Simulation summary

ScRh3V4O16 (No. 12) / r2SCAN / formation energy: -2.17 eV per atom
Cs6LaSc(AsO4)4 (P2/m) / r2SCAN / formation energy: -2.17 eV per atom
Y4GaS3 (No. 139) / r2SCAN / formation energy: -1.93 eV per atom
CdCl2-type CdBr2 (R-3m) / r2SCAN+rVV10 / formation energy: -1.05 eV per atom [experiment: formation enthalpy = -316 kJ/mol (298 K)]
ZnInIO6 (No. 150) / r2SCAN+rVV10 / formation energy: -1.15 eV per atom
BaLa4Sb2 (P4/mmm) / PBE / formation energy: -0.72 eV per atom
TaB (Cmcm) / PBE / formation energy: -0.82 eV per atom
MgPd2 (Pnma) / r2SCAN / formation energy: -0.59 eV per atom